Within r2SCAN, In₄Ga in P4/nbm is found to have a hyperbolic bandwidth of 0.00 eV and an average imaginary part of the interband relative permittivity (800–2500 nm) of 82.
hexagonal erbium manganite in P6₃cm was studied in r²SCAN+U shifted to the HSE06 gap, where its static refractive index n(0) equals 2.08, its ε_inf equals 4.31, its optical constant n at 589 nm equals 2.17, its Δn (long-wavelength limit) equals 0.101, its birefringence Δn at 589 nm equals 0.065 and its direct absorption onset at α = 1 μm⁻¹ equals 2.65 eV.
Within r2SCAN, MnNiRuZn in P4mm is found to have an average imaginary part of the interband relative permittivity (800–2500 nm) of 37.
Within r²SCAN+rVV10, C16H8Fe3N2O8S2 in P-1 is found to have a calculated Eg (direct) of 1.37 eV.
CsSbClF3 in I-42m was studied in r2SCAN, where its valence-band hole effective mass within the ab plane equals 1.5 m_0.
MgPdPt in P63/mmc was studied in r2SCAN, where its electric field gradient Vzz at Mg equals 0.59 ×10²¹ V/m², its quadrupole asymmetry parameter for magnesium equals 0.00, its Mg NQCC (absolute value) equals 2.84 MHz, its highest ν_NQR(Mg) equals 0.851 MHz, its electric field gradient Vzz at Pd equals 5.17 ×10²¹ V/m² and its quadrupole asymmetry parameter for palladium equals 0.00.
Li2CrTiS4 in P2/m was studied in HSE06, where its calculated band gap Eg equals 0.92 eV.
Within r2SCAN, YWN₃ in Cmcm is found to have an yttrium 4d occupation number per atom of 1.3, a DOS-weighted average of E − E_VBM over occupied Y 4d states of -3.36 eV, a tungsten 5d occupation number per atom of 3.5, a DOS-weighted average of E − E_VBM over occupied W 5d states of -4.30 eV, a nitrogen 2p occupation number per atom of 4.1 and a DOS-weighted average of E − E_VBM over occupied N 2p states of -3.02 eV.